When the reaction TiO(CH3CH(CH3)O)3* → Ti(CH3CH(CH3)O)3* + O* on N/Ti-terminated TiN(100) is calculated with RPBE//rev-vdW-DF2, the activation barrier from the adsorbed reactant is 2.06 eV.

When SiBr2N(CH3)2* dissociating to N(CH3)2* + SiBr2* on Mo/Si-terminated tetragonal MoSi2 (110) is calculated with rev-vdW-DF2 (remark: this method missed its lab check), the activation barrier from the adsorbed reactant is 0.94 eV.

We ran RPBE//rev-vdW-DF2 on the step SiF* → F* + Si* on HfSi(210) (Si termination, axes b < c < a) and found that its activation barrier from the adsorbed reactant is 0.13 eV.

When HCOOH* → HCO* + OH* on CH2CHCH2/Ir(111) (CH2CHCH2 precoverage = 2.9 nm⁻²) (slab area 1.03 × 10⁻¹⁴ cm² per cell) is calculated with rev-vdW-DF2 (remark: this method missed its lab check on clean surfaces' barriers), the activation barrier from the adsorbed reactant is 0.32 eV, the reverse activation barrier from the separately adsorbed products is 0.37 eV and the energy of the transition state less that on the clean surface, both relative to the gas is 0.04 eV.

We ran r2SCAN+rVV10//rev-vdW-DF2 on the reaction Rh(CH2CHCHCH2)(Cp)* → Rh(Cp)* + CH2CHCHCH2* on Rh(111) precovered with 5.7 NH per nm² (slab area 1.57 × 10⁻¹⁴ cm² per cell) (remark: the same calculation in rev-vdW-DF2 missed its lab check on clean surfaces' barriers; an adsorbate's ring lies on the surface, and has nearly left its metal; an adsorbed state may be short-lived; the barrier may be too high, as the path starts above the reactants' lowest state; the saddle has no imaginary mode on a rigid slab; DFT didn't follow the whole path; the slab's lower magnetic state isn't used) and found that its activation barrier from the adsorbed reactant is 1.00 eV.

When CH3CH2CHC* → CH3CHCHC* + H* on Al/Cu-terminated η2-CuAl(001) (axes b < c < a) is calculated with optB88-vdW//rev-vdW-DF2 (remark: the same calculation in rev-vdW-DF2 missed its lab check), the activation barrier from the adsorbed reactant is 1.05 eV.

When the reaction SiH4* → SiH3* + H* on Ru(0001) precovered with 3.1 Me-amd per nm² (1.59 nm² cell, Me-amd: N,N'-dimethylacetamidinate) is calculated with RPBE//rev-vdW-DF2 (remark: an adsorbed state may be short-lived; it may split as it lands), the activation barrier from the adsorbed reactant is 0.01 eV.

When Si2H6(ads) → SiH3SiH2(ads) + H(ads) on tetragonal WSi2(112) (Si termination, Si precoverage 9.6 nm⁻²) (slab area 1.24 × 10⁻¹⁴ cm² per cell) is calculated with r2SCAN+rVV10//rev-vdW-DF2 (remark: the same calculation in rev-vdW-DF2 missed its lab check on clean surfaces' barriers; the surface itself rearranges), the activation barrier from the adsorbed reactant is 0.26 eV, the reverse activation barrier from the separately adsorbed products is 1.38 eV, the energy of the transition state relative to the gas-phase reactant is -0.46 eV and the energy of the transition state less that on the clean surface, both relative to the gas is -0.38 eV.

We ran rev-vdW-DF2 on the reaction CoH(PF3)4* → Co(PF3)4* + H* on Si-terminated CoSi2(111) precovered with 6.1 Si per nm² (1.49 nm² cell) (remark: this method missed its lab check on clean surfaces' barriers; the barrier may be too low, as DFT didn't follow the whole path) and found that its activation barrier from the adsorbed reactant is 0.41 eV and its energy of the transition state relative to the gas-phase reactant is -0.25 eV.

When the reaction Ni(cyclo[CCHCHCHCH])(NO)* → Ni(NO)* + cyclo[CCHCHCHCH]* on Al-terminated NiAl(100) is calculated with RPBE//rev-vdW-DF2 (remark: an adsorbate's ring lies on the surface, and has nearly left its metal; a lower path, on which other bonds change too, may exist), the activation barrier from the adsorbed reactant is 0.80 eV.

When (CH3)3CNH2* dissociation to CH3C(CH2)(CH3)NH2* + H* on CH2CHCHCH2/Mo(110) with 1.8 CH2CHCHCH2 species/nm² (slab area 1.12 × 10⁻¹⁴ cm² per cell) is calculated with optB88-vdW//rev-vdW-DF2 (remark: the same calculation in rev-vdW-DF2 missed its lab check on clean surfaces' barriers; the layer has a lower arrangement that the search missed), the activation barrier from the adsorbed reactant is 0.70 eV and the energy of the transition state less that on the clean surface, both relative to the gas is 0.14 eV.

We ran optB88-vdW//rev-vdW-DF2 on the surface step Al(CH3)3(ads) → Al(CH3)2(ads) + CH3(ads) on Al/Rh-terminated RhAl(110) with a preadsorbed CH2CHCH2 coverage of 3.0 nm⁻² (slab area 1.01 × 10⁻¹⁴ cm² per cell) (remark: the same calculation in rev-vdW-DF2 missed its lab check on clean surfaces' barriers; the barrier may be too high, as the path starts above the reactants' lowest state; the saddle has no imaginary mode on a rigid slab; the layer rearranges into a higher form than its reference, and a lower one may exist) and found that its activation barrier from the adsorbed reactant is 0.72 eV, its reverse activation barrier from the separately adsorbed products is 1.21 eV and its energy of the transition state relative to the gas-phase reactant is -0.44 eV.

When the reaction ZrCp2Cl2* → Zr(cyclo[CCHCHCHCH])CpCl2* + H* on Al-terminated D023-ZrAl3(110) is calculated with rev-vdW-DF2 (remark: this method missed its lab check), the activation barrier from the adsorbed reactant is 0.83 eV and the energy of the transition state relative to the gas-phase reactant is -0.16 eV.

When bond scission in AlH(CH3)2* to give AlH(CH3)* and CH3* on Al-terminated Al3Ti(110) with a pre-existing I adlayer of 6.4 atoms per nm² (slab area 1.4 × 10⁻¹⁴ cm² per cell) is calculated with rev-vdW-DF2 (remark: this method missed its lab check on clean surfaces' barriers; the surface itself rearranges; the layer rearranges into a lower form than its reference; an adsorbed state may be short-lived; the layer has a lower arrangement that the search missed; counts from the reactant's rearranged layer), the activation barrier from the adsorbed reactant is 0.54 eV.

We ran rev-vdW-DF2 on the reaction Cu(P(CH3)3)(acac)* → Cu(P(CH3)3)* + acac* on Al-terminated θ-CuAl2(001) precovered with 10.9 Al per nm² (1.83 nm² cell, acac: acetylacetonate) (remark: this method missed its lab check on clean surfaces' barriers; the surface itself rearranges; an adsorbed state may be short-lived; it may split as it lands; the saddle has no imaginary mode on a rigid slab; an earlier saddle may be higher) and found that its activation barrier from the adsorbed reactant is 0.01 eV.

When the reaction Ti(CH3)Cl3* → TiCl3* + CH3* on Si-terminated C54-TiSi2(111) precovered with 8.8 CH3 per nm² (slab area 1.36 × 10⁻¹⁴ cm² per cell) is calculated with optB88-vdW//rev-vdW-DF2 (remark: the same calculation in rev-vdW-DF2 missed its lab check on clean surfaces' barriers; the surface itself rearranges; an adsorbed state may be short-lived; it may split as it lands; the layer rearranges into a higher form than its reference, and a lower one may exist; may include a further rebuilding of the surface; only an estimate, as no saddle converged), the activation barrier from the adsorbed reactant is 2.46 eV.

We ran rev-vdW-DF2 on the reaction Ni(tmeda)Cl* → NiCl* + tmeda* on Al-terminated Ni2Al3(10-11) (tmeda: tetramethylethylenediamine) (remark: this method missed its lab check; the saddle is mainly another motion than the bond's breaking) and found that its activation barrier from the adsorbed reactant is 0.62 eV.

When the surface step SiCl3N(C(CH3)(NCH(CH3)2))(CH(CH3)2)* → Cl* + SiCl2N(C(CH3)(NCH(CH3)2))(CH(CH3)2)* on Ni/Si-terminated NiSi (010) (cell setting b < a < c) is calculated with r2SCAN+rVV10//rev-vdW-DF2 (remark: the same calculation in rev-vdW-DF2 missed its lab check; a lower, chelated state may have been missed), the activation barrier from the adsorbed reactant is 0.61 eV.

We ran RPBE//rev-vdW-DF2 on the reaction TiCp2* → Ti(Cp)* + (Cp)* on Si-terminated TiSi(210) (axes b < c < a) (remark: the surface itself rearranges; DFT didn't follow the whole path) and found that its activation barrier from the adsorbed reactant is 0.54 eV.

We ran rev-vdW-DF2 on the decomposition of the PH adsorbate to H and P adatoms on platinum (111) (remark: this method missed its lab check; the saddle is mainly another motion than the bond's breaking) and found that its activation barrier from the adsorbed reactant is 0.52 eV.